DFT results

## TiSn in P63/mmc, no. 194
SOGGA results
remark: doubtful: it relaxed to a cell whose proportions differ from the given one's by over 8%
formation energy per atom: -0.17 eV per atom

## NaCuHgHfSSe3 in P1, no. 1
SevenNet-0 (machine-learned potential) results
formation energy per atom: -0.72 eV per atom

## MoRhPt2Al4 in P4mm, no. 99
DFT (r2SCAN) results
formation energy per atom: -0.78 eV per atom

## MgSrF2 in R-3m, no. 166
DFT (r2SCAN) results
formation energy per atom: -2.43 eV per atom

## Ga3AlPSb3 in Cm, no. 8
DFT (r2SCAN) results
formation energy per atom: -0.28 eV per atom

## Pt2NiGa in P4/mmm
DFT (LDA) results
formation energy per atom: -0.41 eV per atom

## Ta6CN5 in R32
DFT (LDA) results
formation energy per atom: -1.60 eV per atom

## NbAu6Ga in P4/mmm, no. 123
hybrid DFT (HSE06) results
remark: doubtful: it includes the strain energy of another functional's geometry
formation energy per atom: 0.08 eV per atom